At the MPB, on r2SCAN with the gap of HSE06 level, tetragonal aluminum titanium niobium oxide AlTiNbO6 [No. 102] shows a minimum waveguide pitch (two guides, λ = 450 nm) of 556 nm.